Simulation summary

r2SCAN on HSE06 geometries gives Al on Si's site next to a vacancy of C in 4H-SiC [P63mc] (4H polytype, charge -2, spin 1/2, on the hexagonal site of Si and the quasi-cubic site of C, about Cs symmetry, nucleus: Si with 3 C at 1.90 to 1.94 Å, with the most spin, mean of 2 alike) (remark: the isotropic part lacks core polarization) a ²⁹Si isotropic hyperfine coupling constant of -358 MHz and a ²⁹Si anisotropic HFCC A_aniso (A∥ = A_iso + 2A_aniso) of -30.3 MHz.
DD-PBE0 on HSE06 geometries gives Al on Si's site next to interstitial Fe in diamond cubic Si [Fd-3m] (charge 0, spin 3/2, about Cs symmetry, nucleus: Si with 4 Si at 2.36 to 2.42 Å and 1 Fe at 2.72 Å, 2.72 Å from the atom with the most spin, mean of 2 alike) (remark: the isotropic part lacks core polarization) a ²⁹Si isotropic hyperfine coupling constant of -7.00 MHz and a ²⁹Si anisotropic HFCC A_aniso (A∥ = A_iso + 2A_aniso) of -1.30 MHz.